{"formula": "(O2)Al2F8", "sg": "I41", "xc": "r²SCAN+rVV10", "density [g/cm^3]": 3.26, "energy relative to competing phases [meV atom⁻¹]": 77, "E_coh [eV atom⁻¹]": 4.26}
{"formula": "W₅Be₄B₄", "sg": "I4/mmm, No. 139", "xc": "r2SCAN meta-GGA", "density [g/cm^3]": 12.78, "E_coh [eV atom⁻¹]": 6.31, "electronic DOS g(EF) [per eV per atom]": 0.308}
{"formula": "ZnGa₂SiO₆", "sg": "P4/nmm, No. 129", "xc": "r2SCAN meta-GGA", "density [g/cm^3]": 4.25, "energy relative to competing phases [meV atom⁻¹]": 224, "E_coh [eV atom⁻¹]": 4.98}
{"formula": "Ca₅P₃", "sg": "Pnma, No. 62", "xc": "r²SCAN+rVV10", "density [g/cm^3]": 2.48, "energy relative to competing phases [meV atom⁻¹]": 12, "E_coh [eV atom⁻¹]": 4.00}
{"formula": "Mg3Be4ON4", "sg": "R-3m", "xc": "r2SCAN meta-GGA", "density [g/cm^3]": 3.19, "energy relative to competing phases [meV atom⁻¹]": 2, "E_coh [eV atom⁻¹]": 5.03}
{"formula": "In₂WO₃", "sg": "P1̄, No. 2", "xc": "HSE06 hybrid DFT", "density [g/cm^3]": 7.84}
{"formula": "Li₄Mn₉Fe₂GeO₁₆", "sg": "P4̄m2, No. 115", "xc": "r²SCAN+U", "density [g/cm^3]": 4.06, "energy relative to competing phases [meV atom⁻¹]": 44}
{"formula": "BaCuFeO₃", "sg": "Cmce, No. 64", "xc": "r²SCAN+U", "density [g/cm^3]": 5.05, "energy relative to competing phases [meV atom⁻¹]": 25}
{"formula": "Mn₃AlAs₃", "sg": "C222₁, No. 20", "xc": "r²SCAN+rVV10", "density [g/cm^3]": 4.72, "energy relative to competing phases [meV atom⁻¹]": 26, "E_coh [eV atom⁻¹]": 3.77}
{"formula": "WRu", "sg": "Pmma, No. 51", "case": "no spin", "xc": "r2SCAN meta-GGA", "density [g/cm^3]": 16.07, "E_coh [eV atom⁻¹]": 7.03, "electronic DOS g(EF) [per eV per atom]": 0.967}
{"formula": "NiScSbO₅", "sg": "Cc, No. 9", "xc": "r²SCAN+U", "density [g/cm^3]": 5.49}
{"formula": "Ge₂SeS", "sg": "P2₁/m, No. 11", "xc": "r²SCAN+rVV10", "density [g/cm^3]": 4.81, "energy relative to competing phases [meV atom⁻¹]": 44, "E_coh [eV atom⁻¹]": 3.69}